Formula, Symmetry, Case, Functional, Remark, Result
radium hafnium sulfide (RaHfS3), Pm, "neutral Hf self-interstitial, cell size N_atoms = 30", DD-RSH-CAM, "doubtful: the moment doesn't fit the electron count, so bands are partly filled on this k-mesh", calculated largest spacing between adjacent energy levels near the Fermi level 0.445 eV; calculated energy separation between the highest filled and lowest empty states 0.000 eV; net spin magnetic moment per cell 1 Bohr magnetons; largest local spin magnetic moment μ_spin 0.433 Bohr magnetons
Sc5HfCu4, P4/mmm, "Nb substituting for Hf, 1 in 4", DFT (r2SCAN), -, "lattice parameter a 3.205 Å; unit-cell edge length c 17.58 Å; ⟨dNN⟩ (dopant site, 12-fold coordination) 3.170 Å; volume change per atom -0.845 %"
copper tin antimonide (CuSnSb), P3m1, "neutral Sn self-interstitial, supercell size: 27 atoms, reference: pure elements", DFT (PBEsol), doubtful, defect formation enthalpy ΔHf -0.24 eV
lead tantalum ruthenium oxide (Pb2TaRuO6), R-3, "(11-20) slab, 8.5-Å-thick slab", r2SCAN+rVV10, -, calculated bandgap 0.56 eV
Yb-Au compound Yb5Au3, I4/mcm, "neutral Au self-interstitial, 32-atom supercell, Yb-rich conditions", DFT (r2SCAN), doubtful, defect formation enthalpy ΔHf 1.74 eV
alpha-TiAu, -, "Na dopant on a Ti site, dopant: Na, 12.5%", hybrid DFT (HSE06), -, electronic density of states near the Fermi level (within about 0.4 eV) 0.568 states/eV per atom
Ba1 Ge1 Li2 O4, I-42m, -, hybrid DFT (HSE06), -, calculated bandgap 5.70 eV
S2 Se1 Y4, R-3m, -, DFT (r2SCAN), -, electronic density of states near the Fermi level (within about 0.4 eV) 0.534 states/eV per atom
iron chromium selenide (FeCr2Se4), C2/m, "(110) slab, 13.6-Å-thick slab", DFT (PBEsol), -, work function Φ 4.80 eV
indium gallium sulfide (InGaS2), P21/m, "(010) slab, 7.3-Å-thick slab", DFT (r2SCAN), -, ionisation energy 5.39 eV
zinc vanadium oxide (ZnVO3), Cmcm, "(010) slab, 20.3-Å-thick slab", HSEsol, -, calculated bandgap 3.12 eV
Mo2Ga2C, P63/mmc, "V substituting for Mo, 25% V", DFT (r2SCAN), -, electronic density of states near the Fermi level (within about 0.4 eV) 0.451 states/eV per atom
potassium lithium bromide (K2Li3Br5), C2/m, -, hybrid DFT (HSE06), -, calculated largest spacing between adjacent energy levels near the Fermi level 5.781 eV; calculated energy separation between the highest filled and lowest empty states 5.781 eV
Pd-Au-In compound PdAu6In2, C2/m, "(010) slab, 4.1-Å-thick slab", HSEsol, doubtful: it includes the strain energy of another functional's geometry, surface energy γ 1.13 J m⁻²
Mo-Rh-Pt compound Mo2Rh2Pt5, C2/m, -, DFT (PBEsol), -, bulk elastic modulus 298 GPa
indium gallium aluminum nitride (In3GaAl3N7), R3m, -, DFT (r2SCAN), -, calculated largest spacing between adjacent energy levels near the Fermi level 0.878 eV; calculated energy separation between the highest filled and lowest empty states 0.878 eV
MoCoNi, P3m1, -, DFT (r2SCAN), -, total magnetic moment per atom 0.51 μ_B/atom
scandium iridium arsenide (Sc6IrAs2), P-62m, "(10-10) slab, 19.0-Å-thick slab", DFT (r2SCAN), -, electronic density of states near the Fermi level (within about 0.2 eV) 1.037 states/eV per atom
Pb6 S2 Se1 Te3, C2, -, hybrid DFT (HSE06), -, calculated largest spacing between adjacent energy levels near the Fermi level 0.915 eV; calculated energy separation between the highest filled and lowest empty states 0.915 eV
Se1 Si3 Te4 Y8, R-3m, "neutral missing Y atom (next to 3 Si and 3 Te), supercell size: 32 atoms, reference: pure elements", rMS-RPBEl, doubtful: it includes the strain energy of another functional's geometry, defect formation enthalpy ΔHf 4.24 eV
Ti5Ru6As, Immm, "(001) surface, 12.9 Å film", DFT (r2SCAN), -, average nearest-neighbor distance ⟨dNN⟩ 2.573 Å; height difference between the highest and lowest nuclei in the film 11.00 Å; shortest interatomic distance 2.465 Å
Sc-Au-Zn compound ScAu2Zn, Fm-3m, -, SG4, -, electronic density of states near the Fermi level (within about 0.4 eV) 0.462 states/eV per atom
A15 Mo3Pt, Pm-3n, "Pd substituting for Mo, 8.33% Pd", optPBE-vdW, doubtful, electronic density of states near the Fermi level (within about 0.4 eV) 0.871 states/eV per atom
La-Cu-In compound LaCu6In6, C2/m, "Au dopant on a Cu site (site 1 of 2), 1 out of 12", DFT (r2SCAN), -, "lattice parameter a 10.76 Å; length of lattice vector b 9.382 Å; unit-cell edge length c 5.446 Å; ⟨dNN⟩ (dopant site, 10-fold coordination) 2.866 Å; volume change per atom 1.392 %"